monoclinic Ra2MgCaSe4 (space group No. 10) / hybrid DFT (HSE06) / computed VBM–CBM gap: 2.6 eV
tetragonal YRh2NiB (space group No. 123) / DFT (PBEsol) / mean atomic volume: 14 A^3/atom